DFT results

DFT-r2SCAN gives silver copper sulfide in Cmcm, No. 63 a mean electron effective mass of 0.67 m_e.
r2SCAN+rVV10 gives ordered Sn0.5Ge0.5S in Pmn2_1, No. 31 a mean electron effective mass of 0.40 m_e.